First-principles data

## cubic AuAl₂ (purple gold) in Fm-3m, hydrogen trapped by the gold vacancy, H coordinated by 4 Al
r2SCAN+rVV10 on rescaled r2SCAN geometries results
remark: not checked against measurements
ZPE-uncorrected E_bind(H_i–vacancy) with attraction taken as positive: 0.93 eV
zero-point-corrected vacancy binding energy E_bind of interstitial H (ZPE from r2SCAN, positive when binding is favorable): 1.02 eV